DFT results

rev-vdW-DF2 run on in-plane Cl_S–Cl_S neighbour pair in unsupported monolayer 2H-MoS2 (remark: not checked against measurements) finished: E_f(q=0), references Cl2 gas and α-S = 1.99 eV